Computed values

Task: estimate the r2SCAN+rVV10 result for a substrate-free HfO$_{2}$ film 5 cation layers thick, cut parallel to the (111) plane of the cubic Fm-3m crystal (at -1.5% biaxial strain, bare, held to its symmetry) (remark: not checked against measurements; keeps its phase only while its symmetry is held).
Answer: mean cation Bader charge in cation layer 1 (counted from the surface, mean of both faces) 2.68 e, mean cation Bader charge in cation layer 2 (counted from the surface, mean of both faces) 2.70 e and mean cation Bader charge in cation layer 3 (counted from the surface, mean of both faces) 2.70 e

Q: What does r2SCAN+rVV10 give for a free-standing (210) film of 19 cation layers cut from rock salt (Fm-3m) MgO (bare) (remark: not checked against measurements)?
A: The mean cation Bader charge in cation layer 1 (counted from the surface, mean of both faces) is 1.67 e, the mean cation Bader charge in cation layer 2 (counted from the surface, mean of both faces) is 1.66 e, the mean cation Bader charge in cation layer 3 (counted from the surface, mean of both faces) is 1.67 e, the mean cation Bader charge in cation layer 4 (counted from the surface, mean of both faces) is 1.67 e, the mean cation Bader charge in cation layer 5 (counted from the surface, mean of both faces) is 1.67 e and the mean cation Bader charge in cation layer 6 (counted from the surface, mean of both faces) is 1.67 e.